Computed values

We ran r2SCAN+rVV10 on F-covered Ir(100) at a coverage of 20.4 F atoms/nm², starting from the clean surface (1.18 nm² cell) (remark: a rebuilt layer, which a real surface needn't reach; this method missed its lab check on level shifts) and found that its electron work function is 7.90 eV and its Δφ vs. the unmodified surface is 2.16 eV. We ran HSE06 on r2SCAN geometries on Mo on Si's site at the C core of the Frank partial of vacancy type in SiC (space group P63mc) (4H polytype, Burgers vector 1/4[0001], line along ⟨11-20⟩, fault plane (0001), lowest core structure found, one defect per 12.3 Å of line) (remark: the same calculation in r2SCAN missed its lab check in Si) and found that its dislocation binding energy of the defect with charge 0, positive if attractive is 2.32 eV and its dislocation binding energy of the defect with charge +1, positive if attractive is 2.14 eV. When the reaction PH2C(CH3)3(g) → PH2* + C(CH3)3* (dissociative adsorption) at the two atoms of one dimer (bare Si and bare Si) on otherwise Cl-terminated Si(001)-(2×1) (2.36 nm² cell) is calculated with r2SCAN+rVV10, the P-Si bond length of the newly formed bond in the product is 2.27 angstrom and the C-Si bond length of the newly formed bond in the product is 1.93 angstrom. We ran r2SCAN+rVV10 on polar Pca2₁ orthorhombic Hf<sub>0.5</sub>Zr<sub>0.5</sub>O<sub>2</sub> (clamped to the polar phase's (011) plane at -2% biaxial strain, in its own lowest orientation, one quasi-random Hf16Zr16O64 cell) and found that its V/N<sub>cation</sub> is 32.79 Å3 and its average in-plane stress (positive = tensile, negative = compressive) is -7.9 GPa. We ran r2SCAN ΔSCF on Hf on Al's site next to a vacancy of Al in wurtzite AlN (space group P63mc) (charge -2, atom: N with 2 Al at 1.80 Å and 1 Hf at 1.93 Å, 1.9 Å from the defect) (remark: such values missed their lab check) and found that its N 1s binding energy shift with respect to the pristine bulk is -2.09 eV, its initial-state component of the nitrogen 1s XPS chemical shift, referenced to the defect-free host is -1.81 eV and its final-state contribution to the N 1s core-level shift relative to the perfect crystal is -0.28 eV. When Bi on La's site in hexagonal La2O3 (space group P-3m1) (charge +1, spin 1/2, about C3v symmetry, nucleus: La with 7 O at 2.38 to 2.75 Å, 5.32 Å from the atom with the most spin, mean of 3 alike) is calculated with DD-PBE0 on HSE06 geometries (remark: this charge is never the stable one), the atomic spin population (Voronoi partitioning) is 0.002 electrons. When the short-circuited TaC(111)/wz-Al<sub>0.75</sub>Y<sub>0.25</sub>N(0001)/TaC(111) heterostructure with each electrode terminated by its Ta plane (8 cation planes thick, ordered alloy with zigzag chains of the rarer cation, rock-salt TaC strained to fit the film, abrupt single-domain model, planes counted from the interface that the polarization points away from) is calculated with r2SCAN+rVV10 (remark: not checked against measurements; the electrode is strained by up to 6.2%), the out-of-plane polar off-centering of cations relative to anions in cation plane 1 is 0.56 angstrom, the out-of-plane polar off-centering of cations relative to anions in cation plane 2 is 0.58 angstrom, the out-of-plane polar off-centering of cations relative to anions in cation plane 3 is 0.57 angstrom, the out-of-plane polar off-centering of cations relative to anions in cation plane 4 is 0.57 angstrom, the out-of-plane polar off-centering of cations relative to anions in cation plane 5 is 0.57 angstrom and the out-of-plane polar off-centering of cations relative to anions in cation plane 6 is 0.58 angstrom. When F diffusion along the coincidence interface of Rh(111) with N-terminated WC-type TaN(0001) (matched at 16:13 surface cells, rotated by 13.9°, TaN strained by 1.5% and 1.5%) is calculated with RPBE (remark: the same calculation in r2SCAN missed its lab check; an idealized interface; some host atoms leave their sites in the lowest form; the defect probably lies lower away from the interface), the ΔE<sub>seg</sub> (reference: most stable solute site in bulk Rh, negative = segregation favored) is -2.02 eV. When an As dopant on an O site in monoclinic HfO<sub>2</sub> (space group P2<sub>1</sub>/c) (on the 4e site with 3 Hf + 1 O neighbours at a mean 2.19 Å, with the pure elements as reservoirs) is calculated with HSE06 (remark: not checked against measurements), the formation energy at the VBM for charge state +3 is 0.23 eV. When an F atom (in FXe; bonded to Xe) of reacted XeF2 (split into FXe (on O) and F (on Zn)) on wurtzite ZnO(10-10) face after fluorination to 11.9 F atoms per nm² (coverage 0.75 per nm²) is calculated with r2SCAN ΔSCF on r2SCAN+rVV10 geometries (remark: not checked against measurements; the surface is metastable, as it has a lower form; other products may be lower; less sure, as electrons probably drifted into a level that the hole pulls down), the F 1s binding energy shift relative to F bonded to Xe in gas-phase XeF<sub>2</sub> is -1.42 eV and the F 1s BE shift due to final-state effects, referenced to F bound to Xe in XeF<sub>2</sub> vapor is -2.09 eV. When AlH(CH<sub>3</sub>)<sub>2</sub> adsorbed on the Al-terminated RuAl(100) surface precovered with 14.9 Al atoms/nm² (1.07 nm² cell) is calculated with RPBE//rev-vdW-DF2 (remark: the same calculation in rev-vdW-DF2 missed its lab check on clean surfaces; the layer is metastable), the binding energy to the surface (negative if bound) is -0.94 eV and the coverage-induced change in adsorption energy from the clean surface (positive if weaker) is 0.34 eV. When Ca-doped GaAs (F-43m, 6.9×10²⁰ cm⁻³, 3.12% of Ga sites substituted) (periodic array of neutral dopants, at the undoped r2SCAN lattice, no spin-orbit coupling) is calculated with LAK on r2SCAN geometries (remark: not checked against measurements), the energy shift upon doping of the lowest component of the split valence band maximum is -0.541 eV, the spectral weight of the lowest sublevel of the split valence band edge is 8 %, the doping-induced shift of the second-lowest VBM-derived level is 0.068 eV and the spectral weight of the second-lowest sublevel of the split valence band edge is 90 %.